crystal	case	method	remark	Ea,des of the gaseous product at 250 °C (Arrhenius) [eV]	base-10 logarithm of the product desorption rate constant in s⁻¹ at 250 °C
OH-terminated amorphous HfO2 (6.7 OH nm⁻²)	reaction OH* + OctSH → C8H17S* + H2O (OctSH = 1-octanethiol), 2.39 nm² cell, gas at 10 Pa	transition-state theory on optB88-vdW//r2SCAN+rVV10	not checked against measurements; one patch of a glass that a learned potential made	0.83	8.7